Calculated properties

DD-PBE0 run on substitutional F at the O site in low-density amorphous InGaZnO4 (ρ = 5.53 g/cm³), at an O site originally bonded to Ga at 1.87 Å, In at 2.11 Å, In at 2.24 Å, In at 2.42 Å (remark: a learned potential made the glass; not checked against measurements; one site in one model; includes a lasting rearrangement of the glass) finished: transition level below conduction band (+1/-1) = -0.49 eV